clean (0001) facet of Ru, reaction [C7H8N]* + Ru(tmm)(CO)3 → [C7H8N]Ru(tmm)(CO)2* + CO (Ru(tmm)(CO)3 = tricarbonyl(trimethylenemethane)ruthenium) at a full inhibitor layer of p-toluidine (bound by toluidine → C7H8N* + ½ H2; 1.9 per nm²), 1.57 nm² surface unit cell, gas-phase pressure of 10 Pa; transition-state theory on r²SCAN+rVV10 (remark: not checked against measurements; an unconfirmed saddle; with estimated vibrations); log10 of the net rate per site in s⁻¹ at 150 °C, ignoring competing reactions -13.0; log10 of the net rate per site in s⁻¹ at 250 °C, ignoring competing reactions -10.7; log10 of the net rate per site in s⁻¹ at 350 °C, ignoring competing reactions -9.2
bare (100) face of TiN, reaction Ru(chd)(CO)3 → Ru(chd)(CO)2* + CO* (Ru(chd)(CO)3 = tricarbonyl(1,3-cyclohexadiene)ruthenium) at a full inhibitor layer of trimethoxy(propyl)silane (bound by Si(nPr)(OMe)3 → SiC5H13O2* + CH3O*; 1.7 per nm²), less one molecule per cell,, 1.78 nm² surface unit cell, gas-phase pressure of 10 Pa; transition-state theory on r²SCAN+rVV10 (remark: not checked against measurements; the product can fall back, so it assumes a further step that takes 1 s; with estimated vibrations); log10 of the net rate per site in s⁻¹ at 150 °C, ignoring competing reactions -5.5; log10 of the net rate per site in s⁻¹ at 250 °C, ignoring competing reactions -7.4; log10 of the net rate per site in s⁻¹ at 350 °C, ignoring competing reactions -8.6
clean (110) facet of W, reaction MoF6 → MoF5* + F* at a full inhibitor layer of butanal (bound by butanal → C4H7O* + ½ H2; 4.0 per nm²), 1.48 nm² surface unit cell, gas-phase pressure of 10 Pa; transition-state theory on optB88-vdW//r²SCAN+rVV10 (remark: not checked against measurements; from a constrained structure, not a true saddle; the adsorbed precursor is ionized, so this holds only at about one per cell; the product can fall back, so it assumes a further step that takes 1 s; the top may be a constrained point on the way into the layer; with estimated vibrations); log10 of the net rate per site in s⁻¹ at 250 °C, ignoring competing reactions 0.0; log10 of the net rate per site in s⁻¹ at 400 °C, ignoring competing reactions -2.8; log10 of the net rate per site in s⁻¹ at 550 °C, ignoring competing reactions -4.6
Cu(100), with half a layer of Cl in fourfold hollows (c(2×2)), reaction RuO4 → RuO3* + O*, 1.01 nm² cell, gas at 10 Pa; transition-state theory on rev-vdW-DF2//r²SCAN+rVV10 (remark: this method missed its lab check on sticking probabilities; a higher saddle may lie on the way; other bonds change too; the product can fall back, so it assumes a further step that takes 1 s; the saddle may be that of another motion; with estimated vibrations); log10 of the net rate per site in s⁻¹ at 150 °C, ignoring competing reactions -14.0; log10 of the net rate per site in s⁻¹ at 250 °C, ignoring competing reactions -13.7; log10 of the net rate per site in s⁻¹ at 350 °C, ignoring competing reactions -13.5; log10 of the net rate per site in s⁻¹ at 450 °C, ignoring competing reactions -13.3